DFT results

| formula | system | method | remark | result |
|---|---|---|---|---|
| Si3Ge (P-4m2) with P on 1.04% of the Si sites (3.8×10²⁰ cm⁻³) | ordered alloy, periodic array of neutral dopants, site beside 4 Si, at the undoped r2SCAN lattice, site symmetry -42m, no spin-orbit coupling | HSE06 on r2SCAN geometries | not checked against measurements; another form is close in energy, and other methods may prefer it | M_rms·V_cell for dopant scattering of electrons (q = 0.57 Å⁻¹, states 0.21 eV from E_c) 24 eV Å³ |
| La-substituted R3m InGaZnO4 (Ga-site fraction 6.25%, dopant density 7.7×10²⁰ cm⁻³) | crystalline, separate Ga and Zn layers, periodic dopants (q = 0), undoped r2SCAN cell, w/o SOC | TASK on r2SCAN geometries | not checked against measurements | M_rms·V_cell for dopant scattering of electrons (q = 0.60 Å⁻¹, states 1.09 eV from E_c) 54 eV Å³ |
| Zn2SnO4 (P4122) with Sb at 6.25% of the Sn positions and a dopant density of 7.7×10^20 cm^-3 | neutral dopants arranged periodically, fixed undoped r2SCAN cell, without spin-orbit interaction | TASK on r2SCAN geometries | not checked against measurements | M_rms·V_cell for dopant scattering of electrons (q = 0.63 Å⁻¹, states 1.11 eV from E_c) 120 eV Å³ |
| cubic In2O3 (space group Ia-3) in which Se replaces 1.04% of the O atoms (4.8×10²⁰ cm⁻³) | neutral dopants arranged periodically, fixed undoped r2SCAN cell, without spin-orbit interaction | TASK on r2SCAN geometries | not checked against measurements | M_rms·V_cell for dopant scattering of electrons (q = 0.54 Å⁻¹, states 0.99 eV from E_c) 10 eV Å³ |